Calculations on the reaction BuCN → C5H8N* + H* (by C-H scission, with the H going to the surface's N; BuCN = pentanenitrile) on pristine TiN(100) (1.16 nm² cell) with optB88-vdW//r2SCAN+rVV10 (remark: not checked against measurements) yield a reaction energy from the separated reactants to the adsorbed products of -0.34 eV. Calculations on the reaction CCHCHCHC* → CHCHC* + CHC* on Ru(0001) with RPBE//rev-vdW-DF2 (remark: not checked against measurements) yield a reaction energy at infinite separation of the adsorbed species of 0.67 eV. With rev-vdW-DF2, we obtain for the reaction Rh(cyclo[CCHCHCHCH])(cod)* → Rh(cod)* + cyclo[CCHCHCHCH]* on Rh(211) (cod: 1,5-cyclooctadiene) (remark: this method puts whole depositions too far uphill) a reaction energy at infinite separation of the adsorbed species of -0.37 eV. Calculations on the reaction CH3NCCH2* + O* → CH2CNCH2* + OH* on the Cu(111) surface with optB88-vdW//rev-vdW-DF2 (remark: not checked against measurements) yield a reaction energy at infinite separation of the adsorbed species of -0.23 eV. Calculations on loss of one B atom from adsorbed BBB to the surface, forming B2* and B*, on Si-terminated TiSi2 (C54) (111) with rev-vdW-DF2 (remark: not checked against measurements; the surface itself rearranges) yield a reaction energy at infinite separation of the adsorbed species of -0.21 eV. With r2SCAN+rVV10//rev-vdW-DF2, we obtain for the reaction AlH2(Cp)* → AlH2* + (Cp)* on Al-terminated Al3Ti(110) (remark: this method puts whole depositions too far uphill) a reaction energy at infinite separation of the adsorbed species of 0.58 eV. With rev-vdW-DF2, we obtain for the reaction H2* + F* → HF* + H* on Mo(110) precovered with 8.0 O per nm² (1.12 nm² cell) (remark: not checked against measurements) a reaction energy at infinite separation of the adsorbed species of 0.36 eV. With rev-vdW-DF2, we obtain for the dissociation of adsorbed CF2O into adsorbed CF2 and O on Ir(111) (remark: not checked against measurements) a reaction energy at infinite separation of the adsorbed species of 0.01 eV. With RPBE//rev-vdW-DF2, we obtain for the reaction AlH(Me-amd)* → Al(Me-amd)* + H* on Al-terminated RuAl(100) (Me-amd: N,N'-dimethylacetamidinate) (remark: this method puts whole depositions too far uphill) a reaction energy at infinite separation of the adsorbed species of 0.51 eV. Calculations on Hf(NH)Br2(a) → HfBr2(a) + NH(a), HfN(100), Hf/N termination with optB88-vdW//rev-vdW-DF2 (remark: this method puts whole depositions too far uphill; the program warned about an electronic state) yield a reaction energy at infinite separation of the adsorbed species of 1.41 eV. Calculations on the elementary step MoF5* + SiCl3* → MoF4* + SiCl3F* on Si-terminated tetragonal MoSi2(112) with r2SCAN+rVV10//rev-vdW-DF2 (remark: this method puts whole depositions too far uphill) yield a reaction energy at infinite separation of the adsorbed species of 0.32 eV. Calculations on the reaction SiN(C(CH3)(NCH3))(CH3)* → Me-amd* + Si* on Si-terminated MnP-type RhSi(011) (axes b < a < c) (Me-amd: N,N'-dimethylacetamidinate) with optB88-vdW//rev-vdW-DF2 (remark: not checked against measurements) yield a reaction energy at infinite separation of the adsorbed species of 0.09 eV. Calculations on CH3NC(a) → CH2NC(a) + H(a) on CoSi(100)-Co/Si with optB88-vdW//rev-vdW-DF2 (remark: not checked against measurements) yield a reaction energy at infinite separation of the adsorbed species of 0.61 eV. With optB88-vdW//rev-vdW-DF2, we obtain for SiH3OC(CH3)(CHC(CH3)(O))(a) → SiH2OC(CH3)(CHC(CH3)(O))(a) + H(a) on cobalt(0001) (remark: not checked against measurements; a lower, chelated state may have been missed) a reaction energy at infinite separation of the adsorbed species of -1.95 eV. Calculations on the reaction MoF6 → MoF5* + F* at a full inhibitor layer of (dimethylamino)trimethylsilane (bound by SiMe3(NMe2) + H* → SiC3H9* + C2H7N; 2.8 per nm²) on amorphous SiO2 with 4.1 OH per nm² (1.45 nm² cell) with r2SCAN+rVV10 (remark: not checked against measurements; one patch of a glass that a learned potential made; the slab has a lower form) yield a reaction energy from the separated reactants to the adsorbed products of 0.18 eV. Calculations on the reaction W((CH3)3CN)2(N(CH3)2)* → W((CH3)3CN)(N(CH3)2)* + (CH3)3CN* on W(110) with r2SCAN+rVV10//rev-vdW-DF2 (remark: this method puts whole depositions too far uphill) yield a reaction energy at infinite separation of the adsorbed species of -1.32 eV. With rev-vdW-DF2, we obtain for the reaction AlCpI* → AlI* + (Cp)* on Al-terminated θ-CuAl2(001) (remark: this method puts whole depositions too far uphill) a reaction energy at infinite separation of the adsorbed species of -0.03 eV. With rev-vdW-DF2, we obtain for the elementary step Rh(cyclo-CCHCHCHCH)(CO)2* → Rh(CO)2* + cyclo-CCHCHCHCH* on RhAl(110) (Al/Rh-terminated) (remark: this method puts whole depositions too far uphill) a reaction energy at infinite separation of the adsorbed species of 0.14 eV. With RPBE//rev-vdW-DF2, we obtain for the HCO* → CH* + O* step on the Al-terminated γ-TiAl(110) slab (remark: not checked against measurements) a reaction energy at infinite separation of the adsorbed species of -2.04 eV. With RPBE//rev-vdW-DF2, we obtain for the reaction Al(Me-amd)Cl2* → AlCl2* + Me-amd* on Al/Co-terminated CoAl(110) (Me-amd: N,N'-dimethylacetamidinate) (remark: this method puts whole depositions too far uphill) a reaction energy at infinite separation of the adsorbed species of -0.24 eV. Calculations on the reaction C2H5S2* + H* → ethanedithiol at a full inhibitor layer of 1,2-ethanedithiol (bound by ethanedithiol + NH2* → C2H5S2* + NH3; 3.4 per nm²) on amorphous Si3N4 surface with 4.3 NH2 nm⁻² and 4.3 NH nm⁻² (1.16 nm² cell) with ωB97M-V//r2SCAN+rVV10 (remark: r2SCAN+rVV10 missed its lab check on layers' densities and losses; its edge-sharing tetrahedra may be unusually reactive; one patch of a glass that a learned potential made; the reference surface relaxed to a lower form; the slab has a lower form) yield a reaction energy ΔE, products fully separated of 3.56 eV. With RPBE//r2SCAN+rVV10, we obtain for the reaction 2 P (top layer) → P2(g) + a dimer vacancy (desorption of a group V dimer) at the two atoms of one dimer (bare P and bare P) on clean Si(001)-(2×1) surface, ε_xx = ε_yy = −3.0% (2.22 nm² cell) (remark: not checked against measurements) a reaction energy including product desorption of 3.30 eV. Calculations on the reaction O-H* + HfCl4 → O-HfCl3* + HCl at a full inhibitor layer of butanethiol (bound by BuSH + OH* → C4H9S* + H2O; 3.3 per nm²), less one molecule per cell, on amorphous HfO2 surface bearing 6.7 OH groups per nm² (1.19 nm² cell) with r2SCAN+rVV10 (remark: not checked against measurements; one patch of a glass that a learned potential made; the separated products may be too high) yield a ΔE_rxn (separated reactants → separated products) of -0.58 eV. Calculations on the reaction MoOCl4 → MoOCl3* + Cl* on clean Pt(111) (1.07 nm² cell) with RPBE//r2SCAN+rVV10 (remark: not checked against measurements; its electronic state is in doubt) yield a reaction energy from the separated reactants to the adsorbed products of -0.03 eV.